First-principles data

1. wurtzite GaN, Ga-site B neighboring N-site P, charge 0, atom: P with 1 B at 1.96 Å and 3 Ga at 2.23 Å, part of the defect: HSE06 ΔSCF on r2SCAN geometries (remark: such values missed their lab check, which had only other elements) ΔE_B(P 2p) relative to P_Ga (q = +2) -6.19 eV
2. zincblende InP in F-43m, cubic, In-site B, charge 0, atom: P with 1 B at 2.08 Å and 3 In at 2.62 Å, 2.1 Å from the defect: r2SCAN ΔSCF (remark: such values missed their lab check, which had only other elements; one k-point can split like atoms by about 0.3 eV) P 2p core-level binding energy shift from the defect-free crystal 0.36 eV, P 2p BE shift due to initial-state effects, relative to the perfect lattice 0.37 eV, screening contribution to the P 2p binding-energy shift with respect to the pristine crystal -0.01 eV
3. β-Si3N4, N-site C neighboring Si-site P, charge 0, on the N site with 3 Si at 1.73 to 1.74 Å, atom: P with 1 C at 1.66 Å and 3 N at 1.69 Å, part of the defect: PBEsol ΔSCF on r2SCAN geometries (remark: such values missed their lab check, which had only other elements) ΔE_B(P 2p) relative to P_Si (q = +1) -1.53 eV
4. zinc-blende GaP in F-43m, interstitial H, charge +1, atom: P with 1 H at 1.42 Å and 3 Ga at 2.37 Å, 1.4 Å from the defect: r2SCAN ΔSCF (remark: such values missed their lab check, which had only other elements) P 2p core-level binding energy shift from the defect-free crystal 1.04 eV, P 2p BE shift due to initial-state effects, relative to the perfect lattice 0.90 eV, screening contribution to the P 2p binding-energy shift with respect to the pristine crystal 0.14 eV
5. 4H-SiC, Si-site P neighboring a C interstitial, 4H polytype, charge -1, on the Si site with 4 C at 1.89 to 1.90 Å, atom: P with 4 C at 1.62 to 1.83 Å, part of the defect: PBEsol ΔSCF on r2SCAN geometries (remark: such values missed their lab check, which had only other elements) ΔE_B(P 2p) relative to P_Si (q = +1) -1.93 eV